Task: estimate the hybrid DFT (HSE06) result for substitutional Er on the Al site (Er(Al)) in ordered AlSb₀.₅As₀.₅ (space group P-4m2) (alloy with an ordered atomic arrangement).
Answer: minimum Er–As interatomic distance in charge state 0 2.74 Å and off-center distance of the Er dopant, charge state 0 0.22 Å